DFT results

Formula & Case & Theory & Remark & Result \\
\hline
gas-phase abstraction Cu(acac)2 + H → Cu(CH3C(O)CHC(CH2)O)(acac) + H2 & acac: acetylacetonate & ωB97M-V//ωB97X-D3(BJ) & this method missed its lab check on activation energies & activation enthalpy at 298 K relative to the separated reactants on the triplet surface 29.6 kJ mol⁻¹ \\
reaction MoO$_{2}$Cl$_{2}$(g) + Si$_{2}$Cl$_{6}$(g) → MoO$_{2}$(SiCl$_{3}$)Cl(g) + SiCl$_{4}$(g) & - & ωB97M-V//ωB97X-D3(BJ) & - & Eckart transmission coefficient for the highest-energy transition state at 100 °C 1; Eckart transmission coefficient for the highest-energy transition state at 200 °C 1; Eckart transmission coefficient for the highest-energy transition state at 300 °C 1; Eckart transmission coefficient for the highest-energy transition state at 400 °C 1 \\
the gas-phase dissociative electron attachment e⁻ + AlMe(PH3) → Al(PH3)⁻ + CH3 & - & CCSD(T)//ωB97X-D3(BJ) & not checked against measurements & thermochemical threshold at 0 K 2.41 eV \\
atomic H adsorbed on Si(111), with one H on each top Si atom & coverage 0.87 per nm², reacted: H2 (with H from the surface, unbound) & ωB97M-V//r2SCAN+rVV10 & not checked against measurements; other products may be lower & energy of reactive adsorption from the gas phase, negative for exothermic adsorption -1.03 eV \\
freestanding (011)-oriented Hf$_{0.5}$Zr$_{0.5}$O$_{2}$ thin film 12 cation layers thick, cut from the ferroelectric orthorhombic Pca2_1 phase & polar direction c, Hf/Zr/Hf/Zr plane sequence, per 37 Å² cell the positive face gains 1 F⁻ and the negative face has as many O replaced with F & r2SCAN+rVV10 & the same calculation in HSE06 missed its lab check; the k-mesh can miss a band edge & depth of the bulk valence band maximum below the vacuum level of the positive polar face 8.70 eV; ionization energy from the bulk VBM at the negative polar surface 6.50 eV \\
hydroxylated m-HfO$_{2}$($\bar{1}$11) surface (OH coverage: 2.3 nm⁻² terminal, 2.3 nm⁻² bridging) & band of the bend of OH bonded to two Hf (mixed with the torsion of OH bonded to Hf; the 4th highest in wavenumber of 5 such; one mode per cell) at the reacting site after the step O-H* + HfI4 → O-HfI3* + HI, in-plane cell area of 1.3 nm² & r2SCAN+rVV10 & the product may have lower forms & proportion of the band due to the named motion 65 % \\
bare W(110) & C atom (bonded to O and 2 C, and to 2 W of the surface) of intact adsorbed acetylacetone (enol), coverage 0.88 per nm² & RPBE ΔSCF on r2SCAN+rVV10 geometries & not checked against measurements & core-level C 1s binding-energy shift (relative to C bonded to O and 2 C in gaseous Hacac, 1.31, 1.38 and 1.49 Å from its heavy neighbours, after adding the adsorbate-free surface's work function) -1.71 eV \\
methylated a-SiO$_{2}$ (SiOCH model) with 2.8 Si-CH$_{3}$ and 1.4 OH per nm² & reaction O-H* + B2H6 → O-BH2* + BH3* + H2 (with further changes of bonds), A = 1.45 nm² per cell & ωB97M-V//r2SCAN+rVV10 & not checked against measurements; one patch of a glass that a learned potential made; other bonds change too; the slab may have a lower form & reaction energy before product desorption, relative to the separated reactants 0.00 eV; reaction energy from the separated reactants to the separated products 0.19 eV; product desorption energy 0.19 eV \\